Fe5Pb (Cmmm)
functional: DFT (r2SCAN)
remark: doubtful: it includes the strain energy of another functional's geometry
formation enthalpy: 0.31 eV atom⁻¹